Calculated properties

Compound, Symmetry, Method, Result
Hf₂TaTc₂Ir, "P4/mmm, no. 123", DFT (PBEsol), mass density 15.58 g/cc; N(E_F) 0.37 per eV per atom
ScI₃ (scandium iodide), "R-3, no. 148", HSE06+D3, magnetic moment 0.00 μ_B/atom
LaScZn₂, "P4/mmm, no. 123", r2SCAN meta-GGA, magnetic moment 0.13 μ_B/atom
NaLaCdO₃, "Imm2, no. 44", HSE06 hybrid DFT, theoretical electronic band gap 3.41 eV
CsSrAu₄, "P6/mmm, no. 191", r2SCAN meta-GGA, resistivity ρ at 300 K 20.2 micro-ohm cm
LiGa₂, "Imma, no. 74", DFT (PBEsol), mass density 4.82 g/cc; N(E_F) 0.23 per eV per atom
NaCrSe₂, "R-3m, no. 166", r2SCAN+rVV10, heat of formation -1.10 eV per atom
YAg₃(CN)₆, "R-3m, no. 166", r2SCAN meta-GGA, average volume per atom 25.2 Å^3/atom
Li₃SnSb₃Te₇, "R3, no. 146", r2SCAN with spin-orbit coupling, VBM spin splitting (r2SCAN) 33 meV; CBM spin splitting (r2SCAN) 88 meV; r2SCAN Rashba coefficient α_R at the CBM 1.43 eV Å; fraction of the CBM spin texture along a single axis (r2SCAN) 98 %; r²SCAN-calculated overall uniaxial share of spin polarisation at the conduction band edge 39 %
Rb₂HfF₆ (rubidium hexafluorohafnate), "P-3m1, no. 164", HSE06 hybrid DFT, magnetic moment 0.00 μ_B/atom
LiMnSb, "P4/nmm, no. 129", r2SCAN+rVV10, largest local moment 4.24 μ_B; μ_0M 0.00 T; absolute spin polarisation at the Fermi level 0.0 %; energy of the lowest non-ferromagnetic order relative to the ferromagnetic state -183 meV per magnetic atom
K₂NaPO₄, "I-4, no. 82", HSE06 hybrid DFT, theoretical minimum direct band gap 6.15 eV
Zr₂AlN MAX phase, -, r2SCAN+rVV10, mass density 5.69 g/cc; E_compound − E_competing phases 56 meV/atom; cohesive energy 6.35 eV per atom; N(E_F) 0.37 per eV per atom
LiSbP₂Se₆, "P2₁, no. 4", r2SCAN+rVV10, heat of formation -0.37 eV per atom
K₂AuTl, "Cmcm, no. 63", r2SCAN meta-GGA, mass density 5.47 g/cc; E_compound − E_competing phases 75 meV/atom; N(E_F) 0.63 per eV per atom
LuBi(PO₄)₂, "P3₂21, no. 154", r2SCAN meta-GGA, average volume per atom 14.4 Å^3/atom